Computed values

Calculations on SrZn2GeSi (I4mm) with PET-OMAD-S (machine-learned potential) yield a ΔHf of -0.38 eV per atom.